DFT results

Calculations on P21/c SrBiO3(011) on R-3 CaSnF6(01-12) with r2SCAN+rVV10 yield a work per unit area to separate the interface into two free surfaces of 0.625 J m-2, a shortest interfacial contact distance of 2.22 angstrom and an interface dipole (ID) of -0.622 eV.